PET-MAD-S 1.6 (machine-learned potential) run on AsIMg₂ in P3m1, no. 156, Li on the Mg site (LiMg) (3-fold site), -0.75% biaxial strain in the (0001) plane (indexed on the ordered cell), 1 in 18 finished: substitution energy = 1.14 eV
GGA-PBE run on AsNa₂PRe₂ in P4mm, no. 99, Se on the P site (SeP), doped at 1 in 4, biaxially strained by +3% in the (001) plane finished: substitution energy = 0.71 eV
PBE+D3(BJ) run on Se₅Ta₂Te₃W₂ in P3m1, no. 156, P on the Se site (PSe) (site 2 of 5), 1 of 15 replaced finished: substitution energy = 1.38 eV
DFT-LDA run on Cd₅HgS₆ in P3m1, no. 156, As on the S site (AsS) (site 1 of 6), 1 of 18 replaced (remark: doubtful: it includes the strain energy of another functional's geometry) finished: substitution energy = 2.37 eV
GGA-PBE run on CaPt₅ in P6/mmm, no. 191, Zr on the Ca site (ZrCa), 1 of 6 replaced (remark: doubtful: it includes the strain energy of another functional's geometry) finished: substitution energy = 0.28 eV
PET-MAD-S 1.6 (machine-learned potential) run on rock-salt yttrium antimonide, Ti on the Y site (TiY), 1 of 16 replaced finished: substitution energy = 2.48 eV
MACE-MPA-0 (machine-learned potential) run on Al₂As₃In₄Sb₃ in P3m1, no. 156, Si on the Sb site (SiSb) (site 3 of 3), 1 of 9 replaced finished: substitution energy = 0.86 eV
PW91 run on CHfN₂Ti₂ in I4/mmm, no. 139, Pb on the Ti site (PbTi), 1 of 10 replaced (remark: doubtful: it includes the strain energy of another functional's geometry) finished: substitution energy = 7.86 eV
GGA-PBEsol run on zinc-blende gallium nitride in F4̄3m, no. 216, As on the N site (AsN), 1 of 27 replaced finished: substitution energy = 3.39 eV
GGA-PBEsol run on ZrSiS in P4/nmm, Se substituting for S, 1 in 8 (remark: doubtful: it includes the strain energy of another functional's geometry) finished: substitution energy = 0.63 eV
PET-OMat-S (machine-learned potential) run on BNaPt₃ in P6/mmm, no. 191, Pd on the Pt site (PdPt), 1 of 18 replaced finished: substitution energy = 0.17 eV
DFT-LDA run on 3R-molybdenum diselenide in R3m, no. 160, As on the Se site (AsSe) (site 2 of 2), 1 of 24 replaced (remark: doubtful: it includes the strain energy of another functional's geometry) finished: substitution energy = 1.39 eV
GGA-PBE run on Ba3Zn3P2TeO14 in P321, Ge substituting for P, 1 in 4 finished: substitution energy = 4.84 eV
GGA-PBE run on MoSi3C4 in Cm, P substituting for Si (site 5 of 6), 1 in 12 finished: substitution energy = 1.04 eV
DFT-LDA run on titanium disulfide in P3̄m1, no. 164, As on the S site (AsS), 1 of 18 replaced (remark: doubtful: it includes the strain energy of another functional's geometry) finished: substitution energy = 2.02 eV
MACE-MPA-0 (machine-learned potential) run on ordered Hf₀.₂Zr₀.₈N in C2/m, no. 12, C on the N site (CN) (site 1 of 3), 1 of 15 replaced finished: substitution energy = 1.27 eV
PET-OMat-S (machine-learned potential) run on B2 OsTi in Pm3̄m, no. 221, Au on the Os site (AuOs), 1 of 16 replaced finished: substitution energy = 1.41 eV
MACE-MPA-0 (machine-learned potential) run on wurtzite AlN in P63mc, S substituting for N, 1 in 18 finished: substitution energy = 2.39 eV
r²SCAN run on A15 Nb₃Pb in Pm3̄n, no. 223, Ga on the Pb site (GaPb), 1 of 8 replaced finished: substitution energy = -0.98 eV
GGA-PBEsol run on ordered Mg₀.₅Zn₀.₅O in P6̄m2, no. 187, Cl on the O site (ClO) (next to 3 Mg and 2 Zn), 1 of 16 replaced finished: substitution energy = 4.28 eV
DFT-LDA run on C₂TaY in R3̄m, no. 166, Nb on the Ta site (NbTa), 1 of 7 replaced finished: substitution energy = 0.28 eV
GGA-PBE run on antifluorite lithium selenide, Cl on the Se site (ClSe), 1 of 16 replaced finished: substitution energy = 1.29 eV
MACE-MPA-0 (machine-learned potential) run on RuO2 in P42/mnm, Ga substituting for Ru, 1 in 8 finished: substitution energy = -1.20 eV
r²SCAN+rVV10 run on InN₄Sc₂Y in I4/mmm, no. 139, Sn on the Sc site (SnSc), 1 of 8 replaced (remark: doubtful: it includes the strain energy of another functional's geometry) finished: substitution energy = 5.51 eV
PBE+D3 run on ordered Ge₀.₅Si₂.₅N₄ in I4̄, no. 82, Bi on the Si site (BiSi) (site 2 of 2), 1 of 20 replaced (remark: doubtful: it includes the strain energy of another functional's geometry) finished: substitution energy = 6.40 eV
DFT-LDA run on GeSi7 in Pm, P substituting for Ge, 1 in 4 (remark: doubtful: it includes the strain energy of another functional's geometry) finished: substitution energy = 0.15 eV
GGA-PBEsol run on Li3Zn in Fm-3m, As substituting for Zn, 1 in 8 finished: substitution energy = -2.16 eV
PET-OMat-S+D3(BJ) (machine-learned potential) run on AlCu₂GaS₄ in I4̄, no. 82, Ge on the Al site (GeAl), 1 of 4 replaced finished: substitution energy = 2.69 eV
GGA-PBEsol run on indium nitride, Cd on the In site (CdIn), 1 of 18 replaced finished: substitution energy = 2.23 eV
GGA-PBE run on B11 AuTi, Nb on the Ti site (NbTi), 1 of 16 replaced finished: substitution energy = 0.57 eV
PET-MAD-S 1.6 (machine-learned potential) run on iridium oxide in P4₂/mnm, no. 136, Sn on the Ir site (SnIr), 1 of 8 replaced finished: substitution energy = -1.71 eV
SevenNet-0 (machine-learned potential) run on TiNbInC in P-6m2, Ag substituting for In (next to 6 In and 6 Nb), 1 in 8 finished: substitution energy = 0.32 eV